ZnAg2AsSe3S (P1, No. 1) by BEEF-vdW (remark: doubtful: it includes the strain energy of another functional's geometry) → energy of mixing from Ag2ZnAsS4 and Ag2ZnAsSe4 in the I-4 structure 2.123 meV/atom